HISS run on EuHBr in P4/nmm, (100) surface, 10.1 Å film finished: electron affinity (EA) = 1.40 eV
HSE run on ZrSe2I2, point defect Hf_{Zr} in a sheet, 16.7% Hf substitution finished: electron affinity (EA) = 4.19 eV
HSE run on orthorhombic AuCs3Ge4(100) surface in Pmmn, #59, 10.7-Å-thick slab finished: electron affinity (EA) = 2.10 eV
r2SCAN+D3(BJ) run on TaS2H in R3m, sheet, 4 layers (remark: doubtful) finished: electron affinity (EA) = 4.18 eV
vdW-DF-cx run on monoclinic BaO4(100) surface in C2/c, #15, 4.9-Å-thick slab finished: electron affinity (EA) = 4.33 eV
GGA-PBEsol run on hexagonal BiAgBa(11-20) surface in P6_3/mmc, #194, 9.8-Å-thick slab finished: electron affinity (EA) = 3.21 eV
HISS run on rhombohedral KHS (potassium sulfhydrate) in R3m, #160, (11-20) slab, 12.3-Å-thick slab finished: electron affinity (EA) = 1.34 eV
GGA-PBEsol run on SnGe4C in I-4m2, (100) surface, 3.8 Å film, hydrogen-capped finished: electron affinity (EA) = 3.93 eV
DFT-LDA run on orthorhombic AlGa2PAs2(010) surface in Imm2, #44, 11.9-Å-thick slab finished: electron affinity (EA) = 4.45 eV
DFT-LDA run on SrWO4, (010) film, about 12 Å thick (on the ordered crystal's own axes), with Se for the outermost O finished: electron affinity (EA) = 4.69 eV
DFT-LDA run on monoclinic ZnBeS2(11-20) surface in Cm, #8, 3.6-Å-thick slab finished: electron affinity (EA) = 3.14 eV
GGA-PBEsol run on In2O3 in C2/m, (001) surface, 19.8 Å film finished: electron affinity (EA) = 5.79 eV [observed: In2O3 (Ia-3): electron affinity 4.5 eV]
r2SCAN+D3(BJ) run on rhombohedral Li2SeI6 in R-3, #148, nanosheet, 2-layer slab finished: electron affinity (EA) = 4.71 eV
r2SCAN+D3(BJ) run on rhombohedral CBiO3 in R-3m, #166, nanosheet, thickness 1 layer finished: electron affinity (EA) = 2.77 eV
DFT-LDA run on GeTe (germanium(II) telluride), nanosheet finished: electron affinity (EA) = 3.70 eV
DFT-LDA run on Hf3S4Se2 in P31m, sheet, 4 layers finished: electron affinity (EA) = 5.38 eV
GGA-PBEsol run on Hg4BeTe5, thin (010)-oriented layer, approximately 9 Å thick, indexed in the ordered unit cell, with Se on the outermost Te sites finished: electron affinity (EA) = 4.58 eV
HISS run on monoclinic SrAsH(110) surface in P2_1/m, #11, 9.5-Å-thick slab finished: electron affinity (EA) = 2.31 eV
rVV10 run on monoclinic PtSnVS6 in Cm, #8, nanosheet, thickness 1 layer (remark: doubtful) finished: electron affinity (EA) = 5.79 eV
TPSS run on rhombohedral ordered Cd0.5Hg0.5O(11-20) surface in R-3m, #166, 5.2-Å-thick slab finished: electron affinity (EA) = 4.09 eV
HSE run on rhombohedral Al2Ga2BAs5(11-20) surface in R3m, #160, 3.9-Å-thick slab finished: electron affinity (EA) = 3.57 eV
HSE run on monoclinic Ag4SiSe4(010) surface in Cm, #8, 8.8-Å-thick slab finished: electron affinity (EA) = 5.11 eV
r2SCAN+D3(BJ) run on tetragonal WLiRbO4(100) surface in I-4, #82, 11.5-Å-thick slab finished: electron affinity (EA) = 1.91 eV
r²SCAN run on trigonal MnKSbI6(11-20) surface in P312, #149, 15.1-Å-thick slab finished: electron affinity (EA) = 3.80 eV